Simulation summary

Formula & Symmetry & System & Method & Result \\
\hline
monoclinic ordered Ba$_{0.5}$Ca$_{0.5}$Mg$_2$Sb$_2$ & P2/m & - & DFT (PBEsol) & theoretical density 4.255 g/cm^3; mean nearest-neighbour distance 2.944 Å; unit-cell edge length a 7.783 Å; unit-cell edge length b 4.702 Å; cell length c 8.123 Å; interaxial angle β in the conventional cell 90.28 ° \\
tetragonal InPd$_6$Fe & P4/mmm & - & DFT (PBE) & theoretical density 10.75 g/cm^3; mean nearest-neighbour distance 2.754 Å; unit-cell edge length a 3.981 Å; cell length c 7.887 Å; average of the 12 shortest interatomic distances from the In site 2.853 Å \\
monoclinic Al$_6$C$_5$ & C2/m & - & DFT (PBEsol) & theoretical density 3.148 g/cm^3; mean nearest-neighbour distance 2.023 Å; unit-cell edge length a 5.223 Å; unit-cell edge length b 8.983 Å; cell length c 5.277 Å; interaxial angle β in the conventional cell 109.0 ° \\
orthorhombic ordered Si$_{0.5}$Ge$_{0.5}$O$_2$ & Pmn2$_1$ & - & DFT (PBEsol) & theoretical density 5.281 g/cm^3; mean nearest-neighbour distance 1.814 Å; unit-cell edge length a 2.785 Å; unit-cell edge length b 8.649 Å; cell length c 4.301 Å; average of the 6 shortest interatomic distances from the Si site 1.803 Å \\
trigonal ordered Si$_{1.5}$Ge$_{0.5}$C & P3m1 & at a pressure of 1.5 GPa & DFT (PBEsol) & theoretical density 3.907 g/cm^3; change in cell volume -1.125 % \\
trigonal SnEuSb$_2$ & P3m1 & - & DFT (PBEsol) & theoretical density 5.255 g/cm^3; mean nearest-neighbour distance 2.865 Å; unit-cell edge length a 4.707 Å; cell length c 8.467 Å; average of the 4 shortest interatomic distances from the Sn site 2.893 Å \\
monoclinic AuLiH$_2$O$_2$ & Pm & - & DFT (PBEsol) & theoretical density 6.510 g/cm^3; mean nearest-neighbour distance 1.360 Å; unit-cell edge length a 3.786 Å; unit-cell edge length b 3.029 Å; cell length c 5.329 Å; interaxial angle β in the conventional cell 96.66 ° \\
Pb6SnSe7 & R-3 & - & DFT (PBEsol) & theoretical density 8.081 g/cm^3; mean nearest-neighbour distance 3.017 Å; unit-cell edge length a 11.38 Å; cell length c 10.52 Å; average of the 6 shortest interatomic distances from the Se site 3.041 Å \\
orthorhombic ordered Ge$_{0.5}$Sn$_{0.5}$O & Cmc2$_1$ & - & rVV10 & theoretical density 5.431 g/cm^3; mean nearest-neighbour distance 1.998 Å; unit-cell edge length a 4.789 Å; unit-cell edge length b 4.988 Å; cell length c 11.43 Å; average of the 4 shortest interatomic distances from the Ge site 2.231 Å \\
hexagonal NbSiC$_2$ & P6$_3$mc & - & DFT (PBE) & theoretical density 4.850 g/cm^3; mean nearest-neighbour distance 1.968 Å; unit-cell edge length a 3.208 Å; cell length c 11.14 Å; average of the 4 shortest interatomic distances from the Nb site 2.084 Å \\
HfCoPt6 & P4/mmm & - & DFT (PBEsol) & theoretical density 19.48 g/cm^3; mean nearest-neighbour distance 2.736 Å; unit-cell edge length a 3.922 Å; cell length c 7.802 Å; average of the 12 shortest interatomic distances from the Hf site 2.796 Å \\
cubic CoNb$_3$ & Pm$\bar{3}$n & - & DFT (PBEsol) & theoretical density 8.902 g/cm^3; mean nearest-neighbour distance 2.580 Å; unit-cell edge length a 5.013 Å; average of the 12 shortest interatomic distances from the Co site 2.802 Å \\